Calculated properties

rev-vdW-DF2 predicts that the transition state for diffusion of P into the Si/Ti-terminated Ti5Si3(0001) surface (2.1 P atoms/nm², between its most stable site on the surface and that up to 2.15 Å deep) has a Δr_max (host atoms) of 0.59 Å and a host-lattice strain energy of 1.51 eV. rev-vdW-DF2 gives interstitially dissolved nitrogen just under the stepped (211) face of rhodium (the most weakly bound atom of an adsorbed layer of 5.6 N atoms/nm² (4 per cell), with the others left on the surface, most stable site up to 2.15 Å deep) a maximum displacement d_max of any host atom in response to all N in the supercell of 0.51 Å and a host deformation energy E_def (per cell, all N atoms combined) of 2.12 eV. rev-vdW-DF2 gives the transition state for diffusion of F into the Mo/Si-terminated tetragonal MoSi2(110) surface (the most weakly bound atom of an adsorbed layer of 9.3 F atoms/nm² (5 per cell), with the others left on the surface, between its most stable site on the surface and that 2.15 to 4.3 Å deep) (remark: the saddle leads to a state with another adatom moved) a maximum displacement d_max of any host atom in response to all F in the supercell of 0.90 Å and a host deformation energy E_def (per cell, all F atoms combined) of 2.90 eV. rev-vdW-DF2 gives subsurface interstitial C under the Al-terminated NiAl(100) surface (1.5 C atoms/nm², most stable site 2.15 to 4.3 Å deep) a Δr_max (host atoms) of 0.45 Å and a host-lattice strain energy of 1.06 eV. rev-vdW-DF2 gives the transition state for diffusion of H into the Ru(10-11) surface (the most weakly bound atom of an adsorbed layer of 15.1 H atoms/nm² (10 per cell), with the others left on the surface, between its most stable site on the surface and that up to 2.15 Å deep) (remark: the saddle leads to a state with another adatom moved) a maximum displacement d_max of any host atom in response to all H in the supercell of 0.19 Å and a host deformation energy E_def (per cell, all H atoms combined) of 0.46 eV. rev-vdW-DF2 predicts that the transition state for diffusion of B into the Ir(100) surface (1.7 B atoms/nm², between its most stable site up to 2.15 Å deep and that 2.15 to 4.3 Å deep) (remark: the real surface reconstructs, unlike this one; the saddle leads to a state with a displaced host atom) has a Δr_max (host atoms) of 1.84 Å and a host-lattice strain energy of 4.42 eV. rev-vdW-DF2 gives the transition state for B diffusion into Mo(100) (1.3 B atoms/nm², between its most stable site up to 2.15 Å deep and that 2.15 to 4.3 Å deep) a Δr_max (host atoms) of 1.17 Å and a host-lattice strain energy of 3.29 eV.